Compound	Space group	System	Theory	Volume [Å³ per atom]
ordered Sc$_{0.5}$In$_{0.5}$N	Cm, No. 8	-	BLYP	12.9
PtAuCuAl	Pmmm	at 9 GPa	PBEsol	13.6